[HSE03] body-centered cubic Pt: density of states within about 0.2 eV of the Fermi level = 0.768 states/eV per atom, mean Fermi velocity = 8.613 10⁵ m/s